Calculations on an O atom (bonded to 1 In and 2 Ga at 1.85 to 2.45 Å) in indium gallium oxide (amorphous, 1 In per 2 Ga) (quenched sample no. 8, free of defects) with r²SCAN (remark: such values missed their lab check; a learned potential made the glass) yield a ¹⁷O NMR quadrupolar coupling parameter C_Q of 4.44 MHz and a η (EFG) of 0.52.
Calculations on a Sb atom occupying a Bi lattice site (Sb_Bi) in rhombohedral bismuth(III) selenide (R-3m, no. 166) with HSE06 yield a Sb–Se nearest-neighbour bond length for charge 0 of 2.72 angstrom and an off-center displacement of Sb (charge state 0) of 0.00 angstrom.
With PBEsol, we obtain for the band of the O-H stretch of weakly hydrogen-bonded OH bonded to Si (the lower in wavenumber of 2 such; 2 modes per cell) at the reacting site before the step O-H* + SiMe3(OEt) → O-SiMe2(OEt)* + CH4 on α-cristobalite SiO2(101) with 4.9 single silanols per nm² (1.6 nm² cell) an average length of the bonds undergoing the stretching vibration of 0.985 angstrom.
Calculations on the Mg–Ta complex (Mg_Hf–Ta_Hf) in ordered Hf0.5Zr0.5O2 (Pc, no. 7) (ordered phase of the alloy, minimum-energy defect configuration at each q) with DD-r2SCAN (remark: not checked against measurements) yield a relaxation volume in charge state 0 of -2.3 Å^3.